Sn4Sb2TeSe (Fmm2), 119Sn Mössbauer spectrum by r2SCAN+rVV10 → average Mössbauer isomer shift (IS) referenced to CaSnO$_3$ or SnO$_2$ 2.95 mm/s
TiPdZn (P4/nmm, No. 129) by r²SCAN → resistivity × MFP, worst axis 19.7 ×10⁻¹⁶ Ω m²
Cs$_3$HoEr$_2$Te$_6$ (C2/m, No. 12) by r2SCAN+rVV10 → m$_e$*[010] 0.39 mₑ, m$_e$* along a 0.39 mₑ, electron effective mass perpendicular to the ab plane 0.58 mₑ
Sc$_6$FeAs$_2$ (P$\bar{6}$2m, No. 189) by r²SCAN → d$_{NN}$(Sc–Fe) 2.64 Å, d$_{NN}$(Sc–As) 2.82 Å
FeTa$_4$Se$_4$ (Pbam, No. 55) by r2SCAN+rVV10 → total spin moment M$_{spin}$ with spin–orbit coupling (SOC) 0.72 μB per formula unit
MnPd$_4$Sn (C2/m, No. 12) by r²SCAN → absolute local spin moment on Mn including SOC 4.17 μ_B
Sr$_4$SbSe$_2$Cl (I4/mmm, No. 139) by r2SCAN+rVV10 → V/N 32.0 A^3/atom
Sc$_2$Zr$_4$In$_3$ (C2/m, No. 12) by r²SCAN → stiffness coefficient c$_{11}$ 139 GPa, stiffness coefficient c$_{12}$ 46.1 GPa, stiffness coefficient c$_{13}$ 51.9 GPa, stiffness coefficient c$_{22}$ 123 GPa, stiffness coefficient c$_{23}$ 91.6 GPa, stiffness coefficient c$_{33}$ 128 GPa
ScNi$_5$ (F$\bar{4}$3m, No. 216) by r²SCAN → average atomic basin volume of scandium from Bader analysis 9.8 Å3, average atomic basin volume of nickel from Bader analysis 12.6 Å3
Ta$_6$Mn$_5$Ru (Immm, No. 71) by r²SCAN → net magnetization 0.00 μ_B/atom
Ag$_2$AsSe$_2$S (Cmc2$_1$, No. 36) by r2SCAN+rVV10 → selenium electric field gradient (V$_{zz}$) 35.4 ×10²¹ V/m², EFG asymmetry parameter η at the Se site 0.20, sulfur electric field gradient (V$_{zz}$) -14.6 ×10²¹ V/m², EFG asymmetry parameter η at the S site 0.89, magnitude of e²qQ/h at the S site 24.5 MHz, highest S NQR frequency 13.8 MHz
Ta$_3$Mo$_2$ (I4/mmm, No. 139) by r²SCAN → K$_0$ 230 GPa
BaRhAl$_2$ (Pnma, No. 62) by r²SCAN → number of electrons in occupied 5p states per Ba atom 5.9, band center ε_5p − E$_F$ of occupied Ba states -13.70 eV, number of electrons in occupied 4d states per Rh atom 8.6, band center ε_4d − E$_F$ of occupied Rh states -2.59 eV, number of electrons in occupied 3p states per Al atom 2.4, band center ε_3p − E$_F$ of occupied Al states -2.70 eV
Sr2MgIn3 (Cm) by r²SCAN → energy width ΔE of the hyperbolic window 0.00 eV, mean imaginary part of the interband dielectric function from 800 to 2500 nm 24
Ca$_2$YGa$_4$ (Immm, No. 71) by r²SCAN → number of electrons in occupied 4d states per Y atom 1.9, band center ε_4d − E$_F$ of occupied Y states -1.87 eV, number of electrons in occupied 4s states per Ga atom 1.1, band center ε_4s − E$_F$ of occupied Ga states -6.38 eV, number of electrons in occupied 4p states per Ga atom 2.7, band center ε_4p − E$_F$ of occupied Ga states -2.11 eV
RbLi₂Br₂Cl (Cmcm) by r2SCAN+rVV10 → V/N 26.9 A^3/atom